First-principles data

substrate-free ZrO2 film 6 cation layers thick, cut parallel to the (100) plane of the antipolar Pbca crystal, Miller indices referred to a 10.1 × 5.3 × 5.1 Å cell, 1 H2O adsorbed per 27 Å² surface cell on each side / LDA on r²SCAN+rVV10 geometries (remark: not checked against measurements; sensitive to the arrangement of H) / magnitude of the difference between its faces' vacuum levels 0.00 eV
unsupported 8-cation-layer (110) slab cleaved from ferroelectric o-HfO2 (Pca21), polar axis along c, 3 O replaced by NH on each surface per 36 Å² cell / r²SCAN+rVV10 (remark: not checked against measurements; sensitive to the arrangement of H) / magnitude of the difference between its faces' vacuum levels 0.01 eV / change in ionisation energy from the bare film (from the bulk band edge, mean of both faces) -0.08 eV
a free-standing (111) film of 5 cation layers cut from monoclinic (P21/c) Hf0.5Zr0.5O2, Hf and Zr in alternate planes, with 1 HCl taken up on each face per 49 Å² cell / LDA on r²SCAN+rVV10 geometries (remark: not checked against measurements; sensitive to the arrangement of H) / magnitude of the difference between its faces' vacuum levels 0.02 eV